First-principles data

crystal & space group & case & functional & VBM depth below vacuum [eV] \\
\hline
θ-Al2O3 & C2/m & (110) surface, 8.6 Å film & PBEsol & 6.56 \\